compound; case; theory; remark; result
H abstraction from adsorbed cyclo[CH₂CHCHCHCH₂CHCHCH] giving adsorbed cyclo[CH₂CHCHCHCHCHCHCH] and adsorbed H on Al-terminated θ-CuAl₂(001); -; harmonic transition-state theory on optB88-vdW//rev-vdW-DF2; the same calculation in rev-vdW-DF2 missed its lab check on barriers; "log₁₀ of the forward rate constant kf (s⁻¹) at 200 °C 3.0; log₁₀ of the forward rate constant kf (s⁻¹) at 300 °C 4.8; log₁₀ of the forward rate constant kf (s⁻¹) at 400 °C 6.2; log10 of the reverse reaction rate per site in s⁻¹ at unit coverages and 300 °C 6.1"
pyrrole adsorbed on Mo(110), with half a layer of O in threefold hollows (2×1); adsorbed as the whole molecule, 0.89 per square nanometre; r²SCAN+rVV10; -; "surface preparation energy (distortion to the adsorption geometry) 0.13 eV; adsorbate preparation energy 0.12 eV; interaction term of the adsorption energy, with adsorbate and surface in their deformed geometries -1.30 eV; nonlocal dispersion contribution to the adsorption energy -0.47 eV"
polar orthorhombic (Pca21) Hf0.5Zr0.5O2 with Te on 6.25% of the cation sites; stress-free, one quasi-random Hf15Zr15Te2O64 cell, single domain, axis 1 the long one and 3 along the polarization as counted from fluorite; r2SCAN; not checked against measurements; "33 component of the piezoelectric stress tensor e -0.98 C/m2; 31 component of the piezoelectric stress tensor e -1.84 C/m2; 32 component of the piezoelectric stress tensor e -1.33 C/m2; 15 component of the piezoelectric stress tensor e -0.32 C/m2; 24 component of the piezoelectric stress tensor e 0.66 C/m2"
beta-trisilicon tetranitride; mercury at the silicon position (HgSi), lowest-energy configuration for each charge state; HSE06; not checked against measurements; "relaxation volume of the defect with charge -1, electron chemical potential at the VBM 15.3 Å^3; ΔV_rel (q = -1, EF = EC) 13.1 Å^3"
ferroelectric Pca2_1 Hf₀.₅Zr₀.₅O₂(001) film sandwiched between Mo(111) electrodes under short-circuit conditions; 8 cation layers thick, ordered alloy, bcc Mo strained to match the film, abrupt interfaces, single domain, polarization referenced to cubic fluorite; r²SCAN+rVV10; "the same calculation in HSE06 missed its lab check; the electrode is strained by up to 6.3%; an electrode reconstructed"; "electron Schottky barrier height with polarization pointing away from the interface 1.40 eV; electron injection barrier at the electrode to which the polarization points 2.19 eV; hole barrier height for polarization directed away from the interface 3.23 eV; hole injection barrier at the electrode to which the polarization points 2.44 eV"
a-InGaZnO₄ obtained at a quenching rate of 270 K ps⁻¹; "In atom (with a share of the trapped electrons; neighbours O at 2.11, 2.14, 2.16 and 2.19 Å; nearest metal In at 2.85 Å; 4.11 Å from the defect) at interstitial H (charge -1; as a hydroxyl; nearest metals Ga at 2.2 Å, In at 2.6 Å, In at 2.6 Å, Zn at 2.9 Å and In at 3.4 Å)"; HSE06 ΔSCF on r²SCAN geometries; "not checked against measurements; a learned potential made the glass; it may ionize in a larger cell; metals trap two of the electrons, and in HSE06 such forms are almost never as stable as charge +1; without the cell's charged background, about 0.2 eV higher per unit of positive charge"; In 3d core-level binding energy shift relative to the In average in the defect-free film -0.34 eV
perovskite phase of CaZrO₃; (111) layer, 0% equibiaxial strain, P21/c monodomain, pc axes a ≤ b ≤ c, constant-strain conditions at 0 K; r²SCAN+rVV10 with PBEsol's Born charges and ε∞; not checked against measurements; "ΔD/(ε0 ΔE) normal to the film between E = ±1 MV/cm 39.1; through-thickness polarization induced by a 1 MV/cm field 3.37 μC/cm2; electrostatic energy density stored at 1 MV/cm along the film normal 1.70 J/cm³"
e + RhO(OH) → OH + RhO+ + 2e (dissociative ionization, gas phase); -; CCSD(T)//ωB97X-D3(BJ); "not checked against measurements; some of this molecule's thresholds have a large triples correction"; thermodynamic threshold energy at 0 K 11.88 eV